- Hf(NMe2)4 adsorbed on bare AlN(10-10), undissociated, 0.59 molecules/nm²: r²SCAN+rVV10 (remark: not checked against measurements; partly dissociated, with a bond stretched by over 18%) E_ads (negative for stable adsorption) -5.75 eV
- H2S on a fluorinated β-Ga2O3(010) slab with 2.9 terminal and 8.7 bridging F per square nanometre, undissociated, 0.73 molecules/nm²: RPBE-D3//r²SCAN+rVV10 (remark: not checked against measurements; the surface is metastable, as it has a lower form) E_ads (negative for stable adsorption) -0.96 eV
- Br adatom on clean W(110), adsorbate loading of 0.88 per nm²: RPBE (remark: the same calculation in r2SCAN+rVV10 missed its lab check) E_ads (negative for stable adsorption) -3.35 eV, E_ads (vs. ½ Br2) -2.23 eV
- H2O2 on the fully Si–OH terminated 4H-SiC(0001) surface, undissociated, 1.02 molecules/nm²: r²SCAN+rVV10 (remark: not checked against measurements; an idealized termination) E_ads (negative for stable adsorption) -0.57 eV